DFT results

Calculations on the Cu(111)–CaO(001) interface with r2SCAN+rVV10 with HSE06 band edges yield an n-type barrier height of 2.82 eV. Calculations on Si(110) contacted by ZrSi with r2SCAN with HSE06 band edges yield an n-type barrier height of 0.295 eV and a p-type barrier height of 0.824 eV. Calculations on SiGe(110) contacted by Re with r2SCAN with HSE06 band edges yield an n-type barrier height of 0.596 eV and a p-type barrier height of 0.438 eV. Calculations on a HoHg(100) contact on K₂PtS₂(001) with r2SCAN+rVV10 with HSE06 band edges (remark: this method failed a lab check: a barrier's change between two metals on one substrate; 4f levels left out) yield an n-type barrier height of 0.409 eV and a p-type barrier height of 2.00 eV. With r2SCAN+rVV10 with HSE06 band edges, we obtain for P-6m2 TaN(10-10) on F-43m BeS(110) (remark: this method failed a lab check: a barrier's change between two metals on one substrate) an n-type barrier height of 2.17 eV and a p-type barrier height of 1.90 eV. With r2SCAN+rVV10 with HSE06 band edges, we obtain for a Ta₂B(101) contact on SrNb₂O₆(010) (remark: this method failed a lab check: a barrier's change between two metals on one substrate) an n-type barrier height of 0.318 eV and a p-type barrier height of 4.19 eV. Calculations on GaAs(110) contacted by Pd with r2SCAN with HSE06 band edges (remark: this method failed a lab check: a barrier's change between two contacts on one III–V crystal; this method failed a lab check: a barrier's change between two nitrides or other such compounds on Si or Ge) yield an n-type barrier height of 0.706 eV and a p-type barrier height of 0.519 eV. As measured, Pd on GaAs has a Schottky barrier for electrons of 0.93 eV (film, 1e+16 carriers per cm³, MOCVD-grown GaAs, metal deposited in UHV, I-V) and a Schottky barrier for holes of 0.5 eV (single crystal, (100) face, p-type, I-V). With r2SCAN+rVV10 with HSE06 band edges, we obtain for Fm-3m Cu(100) on Pnma Ca2Si(011), fit 3 (remark: this method failed a lab check: a barrier's change between two metals on one substrate) an n-type barrier height of 0.289 eV and a p-type barrier height of 0.387 eV. Calculations on Rh(001) on ZrO2(001) (baddeleyite structure) with r2SCAN+rVV10 with HSE06 band edges yield an n-type barrier height of 1.76 eV. Calculations on an IrO₂(100) contact on KPrS₂(101̄4) with r2SCAN+rVV10 with HSE06 band edges (remark: this method failed a lab check: a barrier's change between two metals on one substrate; 4f levels left out) yield an n-type barrier height of 1.41 eV and a p-type barrier height of 1.67 eV. Calculations on a SrMg(100) contact on MoO₃(100) with r2SCAN+rVV10 with HSE06 band edges (remark: this method failed a lab check: a barrier's change between two metals on one substrate) yield an n-type barrier height of 0.118 eV and a p-type barrier height of 3.09 eV. Calculations on GaAs(100) contacted by Ni₂Ge with r2SCAN with HSE06 band edges (remark: this method failed a lab check: a barrier's change between two contacts on one III–V crystal; this method failed a lab check: a barrier's change between two nitrides or other such compounds on Si or Ge) yield an n-type barrier height of 0.612 eV and a p-type barrier height of 0.614 eV. Calculations on In(101) on Ti-ended CaTiO3(010) (orthorhombic perovskite structure) with r2SCAN+rVV10 with HSE06 band edges yield an n-type barrier height of 0.308 eV. With r2SCAN+rVV10 with HSE06 band edges, we obtain for P21/c MoO2(10-1) on Pnma TaVO5(100) (remark: this method failed a lab check: a barrier's change between two metals on one substrate) an n-type barrier height of 0.412 eV and a p-type barrier height of 3.09 eV. With r2SCAN+rVV10 with HSE06 band edges, we obtain for a Nb₃Au(110) contact on BaZrO₃(110) (remark: this method failed a lab check: a barrier's change between two metals on one substrate) an n-type barrier height of 0.436 eV and a p-type barrier height of 4.24 eV. Calculations on P63/mmc Nb4AlC3(0001) on F-43m CuI(111)A with r2SCAN+rVV10 with HSE06 band edges (remark: this method failed a lab check: a barrier's change between two metals on one substrate) yield an n-type barrier height of 1.02 eV and a p-type barrier height of 1.54 eV.